First-principles data

R-type 2L-BN in a sliding-induced stacking transition from Ab Bc to Ab Ca, εxx = εyy = +4%, atomic planes listed from the bottom, A/B/C for anions and a/b/c for cations
functional: rev-vdW-DF2
remark: not checked against measurements; sensitive to the choice of valence shells
energy of a shear domain wall (Frenkel-Kontorova model): 0.716 eV/nm
energy of a tensile domain wall (Frenkel-Kontorova model): 1.076 eV/nm
width of a tensile domain wall (Frenkel-Kontorova model): 9.63 nm